CaSiTeO6 [P-6c2], +1.5% uniaxial strain along [0001] by AM05 -> computed minimum direct band gap 3.597 eV
CaLa2Hg3 [P4/mmm] by DFT (r2SCAN) -> mean atomic volume 28.7 Å3/atom